Q: What does PBE give for a (110)-oriented WGeSi surface (I4mm) (thickness t = 11.5 Å) (remark: doubtful: it includes the strain energy of another functional's geometry)?
A: The γ$_{surf}$ is 1.96 J/m².

Task: estimate the PBEsol result for a (11$\bar{2}$0)-oriented TaP surface (P$\bar{6}$m2) (thickness t = 9.9 Å).
Answer: γ$_{surf}$ 2.86 J/m²

Task: estimate the PBE result for the (100) surface of GeSiN2O (P21) (9.6 Å film) (remark: doubtful: it includes the strain energy of another functional's geometry).
Answer: γ$_{surf}$ 1.62 J/m²

Q: What does r2SCAN give for a (100)-oriented beta-SbO$_2$ surface (thickness t = 8.7 Å)?
A: The γ$_{surf}$ is 1.60 J/m².

Task: estimate the PBE result for a (010)-oriented ScCoSi surface (Pnma) (thickness t = 5.9 Å) (remark: doubtful: it includes the strain energy of another functional's geometry).
Answer: γ$_{surf}$ 2.20 J/m²

Task: estimate the PBEsol result for the (11-20) surface of InGaAlSb3 (P3m1) (8.9 Å film).
Answer: γ$_{surf}$ 0.49 J/m²

Q: What does PBE give for a (0001)-oriented Ni$_2$In$_3$ surface (P$\bar{3}$m1) (thickness t = 10.7 Å)?
A: The γ$_{surf}$ is 0.99 J/m².

Q: What does SevenNet-0 (machine-learned potential) give for a (110)-oriented ScCoSn surface (Fmmm) (thickness t = 4.6 Å)?
A: The γ$_{surf}$ is 0.99 J/m².